{"formula": "CeOs2B2", "sg": "Fddd", "xc": "r²SCAN", "mean Bader charge (Ce) [e]": 1.61, "mean Bader charge (Os) [e]": -0.56, "mean Bader charge (B) [e]": -0.24}
{"formula": "SrPtCu2", "sg": "Pmmn", "xc": "r²SCAN", "mean Bader charge (Sr) [e]": 1.40, "mean Bader charge (Pt) [e]": -1.22, "mean Bader charge (Cu) [e]": -0.09}
{"formula": "C3H3Cu3I3N3", "sg": "Pnma", "xc": "r2SCAN+rVV10", "mean Bader charge (Cu) [e]": 0.48, "mean Bader charge (C) [e]": 1.16, "mean Bader charge (N) [e]": -1.33, "mean Bader charge (H) [e]": 0.13, "mean Bader charge (I) [e]": -0.44}
{"formula": "Cs3Tm(PO4)2", "sg": "P-3m1", "xc": "r²SCAN", "mean Bader charge (Cs) [e]": 0.87, "mean Bader charge (Tm) [e]": 2.32, "mean Bader charge (P) [e]": 3.86, "mean Bader charge (O) [e]": -1.58}
{"formula": "Bi2Sn2Te2S3", "sg": "P-3m1", "xc": "r2SCAN+rVV10", "mean Bader charge (Bi) [e]": 0.92, "mean Bader charge (Sn) [e]": 1.07, "mean Bader charge (Te) [e]": -0.44, "mean Bader charge (S) [e]": -1.04}
{"formula": "Y3Te2S", "sg": "P-3m1", "xc": "r2SCAN+rVV10", "mean Bader charge (Y) [e]": 1.64, "mean Bader charge (Te) [e]": -1.54, "mean Bader charge (S) [e]": -1.84}
{"formula": "Ag2SnBi", "sg": "P4/mmm", "xc": "r²SCAN", "mean Bader charge (Ag) [e]": -0.12, "mean Bader charge (Sn) [e]": 0.20, "mean Bader charge (Bi) [e]": 0.05}
{"formula": "MnPdZn2", "sg": "Fm-3m", "xc": "r²SCAN", "mean Bader charge (Mn) [e]": 0.63, "mean Bader charge (Pd) [e]": -0.82, "mean Bader charge (Zn) [e]": 0.10}
{"formula": "La2TiRh4Sb3", "sg": "P-4m2", "xc": "r²SCAN", "mean Bader charge (La) [e]": 1.55, "mean Bader charge (Ti) [e]": 1.26, "mean Bader charge (Rh) [e]": -1.00, "mean Bader charge (Sb) [e]": -0.12}
{"formula": "C10H10N4", "sg": "P-1", "xc": "r2SCAN+rVV10", "mean Bader charge (C) [e]": 0.38, "mean Bader charge (H) [e]": 0.14, "mean Bader charge (N) [e]": -1.31}
{"formula": "GdRhTe", "sg": "F-43m", "xc": "r²SCAN", "mean Bader charge (Gd) [e]": 1.53, "mean Bader charge (Rh) [e]": -0.89, "mean Bader charge (Te) [e]": -0.64}
{"formula": "MnPd6Zn", "sg": "P4/mmm", "xc": "r²SCAN", "mean Bader charge (Mn) [e]": 0.98, "mean Bader charge (Pd) [e]": -0.26, "mean Bader charge (Zn) [e]": 0.57}